First-principles data

[r2SCAN+D3(BJ)] Cd2Mg2SSe3 (No. 156): lowest optical phonon at the zone centre (negative if imaginary) = 30.23 cm⁻¹, mean electronic relative permittivity = 4.997, long-wavelength refractive index (mean over directions) = 2.235
[PBEsol] Li2MgHgF6 (No. 146), ε_[0001] = +1%, uniaxial: lowest optical phonon at the zone centre (negative if imaginary) = 97.10 cm⁻¹, mean electronic relative permittivity = 2.548, long-wavelength refractive index (mean over directions) = 1.596, birefringence (extraordinary less ordinary index) = -0.013
[SevenNet-l3i5 (machine-learned potential)] NbZrTi2N4 (No. 25): lowest optical phonon at the zone centre (negative if imaginary) = 143.5 cm⁻¹
[PET-OMat-S (machine-learned potential)] TaWNiCu (No. 47): lowest optical phonon at the zone centre (negative if imaginary) = 78.75 cm⁻¹